Computed values

GGA-PBEsol run on α-cristobalite SiO2(101) slab bearing 4.9 single silanols (≡Si-OH) per square nanometer of surface, band of the O-H stretch of hydrogen-bonded OH bonded to Si (the higher in wavenumber of 2 such; one mode per cell) at the reacting site after the step Mg-O-H* + Hf(NMe2)4 → Mg-O-Hf(NMe2)3* + HNMe2 (earlier: MgCp2 binds at O-H and loses Cp as CpH, then H2O replaces the grafted group's Cp with OH, releasing CpH), cell area 1.6 nm² (remark: not checked against measurements; the product may have lower forms) finished: infrared intensity per cell for polarization perpendicular to the surface = 21 km/mol